Computed values

crystal  symmetry  system  method  remark  result  measured
OsSbTe  P21/c  -  r2SCAN+rVV10  -  E_f -0.14 eV atom⁻¹  -
orthorhombic CrNbO4 (chromium niobate)  Pbcn  -  r2SCAN  -  volume per atom 10.6 Å3/atom  -
AgCdInS3  Cm  (100) surface  r2SCAN+rVV10  may be polar  surface energy γ 0.66 J/m^2  -
antiperovskite La3InN  Pm-3m  -  r2SCAN  -  D_calc 6.67 g/cm^3; cohesive energy per atom 4.83 eV atom⁻¹; density of states at the Fermi energy 0.439 per eV per atom  density = 6.821 g/cm³ (cubic, calculated from X-ray lattice parameter)
orthorhombic Sc3PN  Cmcm  (130) surface  r2SCAN  -  surface energy γ 1.14 J/m^2  -
normal spinel magnesium orthotitanate  -  NM calculation  r2SCAN  -  D_calc 3.62 g/cm^3; cohesive energy per atom 5.95 eV atom⁻¹  Mg2TiO4 (cubic, Fd-3m): density = 3520 kg/m³
hexagonal BaCoSiO4 (barium cobalt orthosilicate)  P63  -  r2SCAN+U  the magnetic order is undecided  maximum on-site magnetic moment 2.50 μ_B; μ_0M_s 0.00 T; energy of the lowest non-ferromagnetic order relative to the ferromagnetic state -1 meV per magnetic atom  -
tetragonal GeVO4  I41md  (100) surface  r2SCAN+U  -  ΔE_ads(NH3) at a metal/metalloid cation site -1.33 eV  -
hexagonal InTe (indium monotelluride)  P63/mmc  -  r2SCAN  -  D_calc 5.35 g/cm^3; energy above the lowest-energy combination of other phases -53 meV/atom; cohesive energy per atom 2.81 eV atom⁻¹  InTe (tetragonal, I4/mcm): density = 6.29 g/cm³
Sr3Pd2Sb3  Cmcm  -  r2SCAN  -  total magnetic moment per atom 0.00 μB per atom  -
SiAs4Se8  P-4  -  HSE06  -  calculated VBM–CBM gap 1.81 eV  -
orthorhombic Hf3Ag4Ga4  Immm  neutral point defect V_{Hf}, Hf-rich regime  r2SCAN  -  formation enthalpy 2.48 eV  -
monoclinic ZrCl3 (zirconium trichloride)  C2/m  (001) surface  the study of adsorption in HSE06+D4 (starting from r2SCAN+rVV10's structures)  -  energy of adsorption of CO from the D4-corrected HSE06 hybrid functional -0.09 eV  -
tetragonal CdZn3Se4  I-42m  -  r2SCAN+rVV10  -  bulk modulus B_0 64 GPa  -
cubic MgCd7Te8  F-43m  bands: hse06, direction: fastest, kelvin: 300, field: 100, length: 50  ensemble Monte Carlo (on r2SCAN's valleys corrected by HSE06)  -  average electron velocity over the first 50 nm at 100 kV/cm 3.95 10⁷ cm/s; Monte Carlo electron mobility along the field 1100 cm² V⁻¹ s⁻¹  -
monoclinic Ba3RuO6  P21/c  (001) surface  r2SCAN  perhaps lowered by a distortion  surface energy γ 0.60 J/m^2  -